DFT results

When Cl6Pb2V (Fm-3m, no. 225) is calculated with PBE, the net magnetization is 0.00 μB/atom.

When NiSiW (Cmcm, no. 63) is calculated with PBE, the net magnetization is 0.00 μB/atom.